Computed values

crystal	space group	system	method	remark	result
IrSi	Pnma	P bound to the Si vacancy, P with 6 Ir and 2 Si neighbors	r2SCAN	rough, from a coarse k-mesh	relaxation volume 0.0 Å³
Al4Ca	I4/mmm	defect pair of the calcium vacancy and oxygen at an interstitial site (V_Ca–O_i)	r2SCAN	-	relaxation volume (180-site supercell) -0.4 Å³; distance from the defect atom to the nearest Al atom 1.84 Å; distance from the O defect atom to the center of the vacant site 2.65 Å
zircon-type HfSiO4	-	potassium at an interstitial site (K_i), in the lowest-energy configuration along its migration path	HSE06	not checked against measurements	relaxation volume (charge +1, Fermi level at the valence band top) 15.6 Å³; relaxation volume (charge +1, Fermi level at the conduction band bottom) 19.5 Å³
4H-SiC	P63mc	Mg on Si's site next to Sc on Si's site, in its lowest form at each charge	HSE06	the spin is unsure; not checked against measurements	relaxation volume (charge 0) 16.9 Å³; slope of the formation energy with tensile biaxial strain in the (001) plane (charge 0) -482 meV/%; slope of the formation energy with tensile strain under uniaxial stress along [100] (charge 0, minimum over orientations) -192 meV/%; slope of the formation energy with tensile strain under uniaxial stress along [100] (charge 0, maximum over orientations) -189 meV/%
fluorite CaF2	-	defect pair of an oxygen atom occupying a fluorine lattice site and an oxygen atom occupying a fluorine lattice site (O_F–O_F), energetically preferred configuration in each charge state	r2SCAN	not checked against measurements	relaxation volume (charge 0) 2.7 Å³; slope of the formation energy with tensile biaxial strain in the (001) plane (charge 0, minimum over orientations) -133 meV/%; slope of the formation energy with tensile biaxial strain in the (001) plane (charge 0, maximum over orientations) 34 meV/%; slope of the formation energy with tensile strain under uniaxial stress along [110] (charge 0, minimum over orientations) -73 meV/%; slope of the formation energy with tensile strain under uniaxial stress along [110] (charge 0, maximum over orientations) 9 meV/%
monoclinic HfO2	P21/c	Sc on Hf's site next to interstitial Li, in its lowest form at each charge	HSEsol	not checked against measurements	relaxation volume (charge 0) 2.6 Å³; slope of the formation energy with tensile biaxial strain in the (001) plane (charge 0) -26 meV/%; slope of the formation energy with tensile strain under uniaxial stress along [100] (charge 0) -40 meV/%
diamond cubic Si	-	defect pair of cobalt at an interstitial site and a substitutional carbon dopant (Co_i–C_Si), energetically preferred configuration in each charge state	HSE06	-	relaxation volume (charge 0) -23.9 Å³; slope of the formation energy with tensile biaxial strain in the (001) plane (charge 0, minimum over orientations) 151 meV/%; slope of the formation energy with tensile biaxial strain in the (001) plane (charge 0, maximum over orientations) 250 meV/%; slope of the formation energy with tensile strain under uniaxial stress along [110] (charge 0, minimum over orientations) 71 meV/%; slope of the formation energy with tensile strain under uniaxial stress along [110] (charge 0, maximum over orientations) 137 meV/%
theta-Al2O3	-	silicon at an interstitial site (Si_i), in the lowest-energy configuration along its migration path	r2SCAN	not checked against measurements	relaxation volume (charge 0) 19.4 Å³
TaSi2	P6222	chlorine at an interstitial site (Cl_i), most favorable site, Cl coordination: 6 Si + 2 Ta, host Si off-lattice	r2SCAN	rough, from a coarse k-mesh	relaxation volume 21.0 Å³
Ti2N	P42/mnm	Br trapped at a vacancy of N, Br next to 6 Ti	r2SCAN	rough, from a coarse k-mesh	relaxation volume 18.7 Å³
wurtzite GaN	P63mc	defect pair of a magnesium atom occupying a gallium lattice site and a cadmium atom occupying a gallium lattice site (Mg_Ga–Cd_Ga), energetically preferred configuration in each charge state	HSE06	not checked against measurements	relaxation volume (charge -1, Fermi level at the valence band top) 11.8 Å³; relaxation volume (charge -1, Fermi level at the conduction band bottom) 5.7 Å³; slope of the formation energy with tensile biaxial strain in the (001) plane (charge -1, Fermi level at the valence band top) -265 meV/%; slope of the formation energy with tensile strain under uniaxial stress along [100] (charge -1, Fermi level at the valence band top) -90 meV/%
rutile SnO2	P42/mnm	F on O's site next to Ga on Sn's site, in its lowest form at each charge	DD-r²SCAN	not checked against measurements	relaxation volume (charge +1, Fermi level at the valence band top) -2.6 Å³; relaxation volume (charge +1, Fermi level at the conduction band bottom) 6.0 Å³
wurtzite AlN	-	defect pair of the nitrogen self-interstitial and an yttrium atom occupying an aluminum lattice site (N_i–Y_Al), energetically preferred configuration in each charge state	DD-r²SCAN	not checked against measurements	relaxation volume (charge 0) 21.6 Å³; slope of the formation energy with tensile biaxial strain in the (001) plane (charge 0) -638 meV/%; slope of the formation energy with tensile strain under uniaxial stress along [100] (charge 0, minimum over orientations) -241 meV/%; slope of the formation energy with tensile strain under uniaxial stress along [100] (charge 0, maximum over orientations) -220 meV/%
alpha-quartz SiO2	P3221	Hf on Si's site next to Mg on Si's site, in its lowest form at each charge	DD-r²SCAN	depends on the cell's size; not checked against measurements	relaxation volume (charge -1, Fermi level at the valence band top) 30.6 Å³; relaxation volume (charge -1, Fermi level at the conduction band bottom) 9.9 Å³
cubic diamond (C)	-	defect pair of the carbon self-interstitial and a substitutional magnesium dopant (C_i–Mg_C), energetically preferred configuration in each charge state	HSE06	-	relaxation volume (charge -2, Fermi level at the valence band top) 19.5 Å³; relaxation volume (charge -2, Fermi level at the conduction band bottom) 17.8 Å³; slope of the formation energy with tensile biaxial strain in the (001) plane (charge -2, Fermi level at the valence band top, minimum over orientations) -1243 meV/%; slope of the formation energy with tensile biaxial strain in the (001) plane (charge -2, Fermi level at the valence band top, maximum over orientations) -537 meV/%; slope of the formation energy with tensile strain under uniaxial stress along [110] (charge -2, Fermi level at the valence band top, minimum over orientations) -671 meV/%; slope of the formation energy with tensile strain under uniaxial stress along [110] (charge -2, Fermi level at the valence band top, maximum over orientations) -214 meV/%
zincblende AlAs	-	germanium at an interstitial site (Ge_i), in the lowest-energy configuration along its migration path	PBEsol	not checked against measurements	relaxation volume (charge +2, Fermi level at the valence band top) 15.4 Å³; relaxation volume (charge +2, Fermi level at the conduction band bottom) 8.0 Å³
rutile GeO2	P42/mnm	mercury atom occupying a germanium lattice site (Hg_Ge), energetically preferred configuration in each charge state	HSE06	not checked against measurements	relaxation volume (charge -2, Fermi level at the valence band top) 19.4 Å³; relaxation volume (charge -2, Fermi level at the conduction band bottom) 2.5 Å³; slope of the formation energy with tensile biaxial strain in the (001) plane (charge -2, Fermi level at the valence band top) -334 meV/%; slope of the formation energy with tensile strain under uniaxial stress along [100] (charge -2, Fermi level at the valence band top) -92 meV/%
zincblende ZnTe	-	defect pair of hydrogen at an interstitial site and a nitrogen atom occupying a tellurium lattice site (H_i–N_Te), energetically preferred configuration in each charge state	r2SCAN	not checked against measurements	relaxation volume (charge 0) -22.2 Å³; slope of the formation energy with tensile biaxial strain in the (001) plane (charge 0) 63 meV/%; slope of the formation energy with tensile strain under uniaxial stress along [110] (charge 0, minimum over orientations) 8 meV/%; slope of the formation energy with tensile strain under uniaxial stress along [110] (charge 0, maximum over orientations) 55 meV/%
IrO2	P42/mnm	argon hopping between interstitial positions, highest saddle point on the [001] migration path, Ar adjacent to 8 O and 4 Ir	r2SCAN	rough, from a coarse k-mesh	relaxation volume 10.2 Å³
TiSi2	Fddd	defect pair of the silicon vacancy and carbon at an interstitial site (V_Si–C_i), a < b < c	r2SCAN	-	relaxation volume (192-site supercell) -1.4 Å³; distance from the defect atom to the nearest Si atom 1.92 Å; distance from the C defect atom to the center of the vacant site 1.73 Å; Bader charge of the C defect atom -2.54 e
Al2La	Fd-3m	one added atom of lanthanum, kick-out configuration on an Al site	r2SCAN	-	relaxation volume (192-site supercell) 59.6 Å³; distance from the defect atom to the nearest Al atom 2.98 Å
m-ZrO2	-	defect pair of a silicon atom occupying a zirconium lattice site and a nitrogen atom occupying an oxygen lattice site (Si_Zr–N_O), energetically preferred configuration in each charge state	HSE06	not checked against measurements	relaxation volume (charge +3, Fermi level at the valence band top) -1.6 Å³; relaxation volume (charge +3, Fermi level at the conduction band bottom) -3.3 Å³; slope of the formation energy with tensile biaxial strain in the (001) plane (charge +3, Fermi level at the valence band top) 7 meV/%; slope of the formation energy with tensile strain under uniaxial stress along [100] (charge +3, Fermi level at the valence band top) -2 meV/%
ordered Hf0.5Zr0.5O2	Pc	defect pair of a fluorine atom occupying an oxygen lattice site and an aluminum atom occupying a zirconium lattice site (F_O–Al_Zr), ordered phase of the alloy, minimum-energy defect configuration at each q	HSE06	not checked against measurements	relaxation volume (charge -1, Fermi level at the valence band top) 0.2 Å³; relaxation volume (charge -1, Fermi level at the conduction band bottom) -1.5 Å³
β-Si3N4	P63/m	Hf on Si's site next to P on Si's site, in its lowest form at each charge	HSE06	not checked against measurements	relaxation volume (charge -3, Fermi level at the valence band top) 14.8 Å³; relaxation volume (charge -3, Fermi level at the conduction band bottom) 8.2 Å³; slope of the formation energy with tensile biaxial strain in the (001) plane (charge -3, Fermi level at the valence band top) -529 meV/%; slope of the formation energy with tensile strain under uniaxial stress along [100] (charge -3, Fermi level at the valence band top, minimum over orientations) -232 meV/%; slope of the formation energy with tensile strain under uniaxial stress along [100] (charge -3, Fermi level at the valence band top, maximum over orientations) -71 meV/%
β-Ga2O3	C2/m	S on O's site next to Zn on Ga's site, in its lowest form at each charge	HSE06	not checked against measurements	relaxation volume (charge -1, Fermi level at the valence band top) 13.2 Å³; relaxation volume (charge -1, Fermi level at the conduction band bottom) 5.8 Å³; slope of the formation energy with tensile biaxial strain in the (001) plane (charge -1, Fermi level at the valence band top) -166 meV/%; slope of the formation energy with tensile strain under uniaxial stress along [100] (charge -1, Fermi level at the valence band top) -15 meV/%
zincblende ZnS	-	defect pair of the zinc vacancy and an aluminum atom occupying a zinc lattice site (V_Zn–Al_Zn), energetically preferred configuration in each charge state	HSE06	not checked against measurements	relaxation volume (charge -1, Fermi level at the valence band top) -8.5 Å³; relaxation volume (charge -1, Fermi level at the conduction band bottom) -18.7 Å³; slope of the formation energy with tensile biaxial strain in the (001) plane (charge -1, Fermi level at the valence band top, minimum over orientations) 26 meV/%; slope of the formation energy with tensile biaxial strain in the (001) plane (charge -1, Fermi level at the valence band top, maximum over orientations) 36 meV/%; slope of the formation energy with tensile strain under uniaxial stress along [110] (charge -1, Fermi level at the valence band top, minimum over orientations) 10 meV/%; slope of the formation energy with tensile strain under uniaxial stress along [110] (charge -1, Fermi level at the valence band top, maximum over orientations) 18 meV/%
CuAu-I ordered In0.5Ga0.5As	-	nickel atom occupying a gallium lattice site (Ni_Ga), ordered phase of the alloy, minimum-energy defect configuration at each q	DD-r²SCAN	not checked against measurements	relaxation volume (charge -1, Fermi level at the valence band top) -5.8 Å³; relaxation volume (charge -1, Fermi level at the conduction band bottom) -21.7 Å³; slope of the formation energy with tensile biaxial strain in the (001) plane (charge -1, Fermi level at the valence band top) 29 meV/%; slope of the formation energy with tensile strain under uniaxial stress along [100] of the tetragonal cell (charge -1, Fermi level at the valence band top, minimum over orientations) -8 meV/%; slope of the formation energy with tensile strain under uniaxial stress along [100] of the tetragonal cell (charge -1, Fermi level at the valence band top, maximum over orientations) 37 meV/%
MgO	Fm-3m	N on O's site next to Sc on Mg's site, in its lowest form at each charge	DD-r²SCAN	not checked against measurements	relaxation volume (charge +1, Fermi level at the valence band top) 7.7 Å³; relaxation volume (charge +1, Fermi level at the conduction band bottom) 18.1 Å³
wurtzite ZnO	P63mc	Cu on Zn's site next to S on O's site, in its lowest form at each charge	DD-r²SCAN	not checked against measurements	relaxation volume (charge +2, Fermi level at the valence band top) 21.4 Å³; relaxation volume (charge +2, Fermi level at the conduction band bottom) 26.3 Å³; slope of the formation energy with tensile biaxial strain in the (001) plane (charge +2, Fermi level at the valence band top) -161 meV/%; slope of the formation energy with tensile strain under uniaxial stress along [100] (charge +2, Fermi level at the valence band top, minimum over orientations) -83 meV/%; slope of the formation energy with tensile strain under uniaxial stress along [100] (charge +2, Fermi level at the valence band top, maximum over orientations) 20 meV/%
zincblende InP	F-43m	defect pair of antisite phosphorus on the indium sublattice and a carbon atom occupying a phosphorus lattice site (P_In–C_P), energetically preferred configuration in each charge state	r2SCAN	-	relaxation volume (charge +1, Fermi level at the valence band top) -41.1 Å³; relaxation volume (charge +1, Fermi level at the conduction band bottom) -27.4 Å³; slope of the formation energy with tensile biaxial strain in the (001) plane (charge +1, Fermi level at the valence band top) 159 meV/%; slope of the formation energy with tensile strain under uniaxial stress along [110] (charge +1, Fermi level at the valence band top, minimum over orientations) 70 meV/%; slope of the formation energy with tensile strain under uniaxial stress along [110] (charge +1, Fermi level at the valence band top, maximum over orientations) 88 meV/%
cubic Y2O3	Ia-3	defect pair of the yttrium vacancy and a zirconium atom occupying an yttrium lattice site (V_Y–Zr_Y), in the lowest-energy configuration along its migration path	HSE06	a rival form or path lies close; not checked against measurements	relaxation volume (charge -2, Fermi level at the valence band top) 3.5 Å³; relaxation volume (charge -2, Fermi level at the conduction band bottom) -5.8 Å³
Pt2Al3	P-3m1	defect pair of the aluminum vacancy and oxygen at an interstitial site (V_Al–O_i), V_Al at Wyckoff 2d	r2SCAN	only metastable, as the same atoms are lower as a pair	relaxation volume (180-site supercell) 3.3 Å³; distance from the defect atom to the nearest Al atom 1.89 Å; distance from the O defect atom to the center of the vacant site 2.14 Å; Bader charge of the O defect atom -1.62 e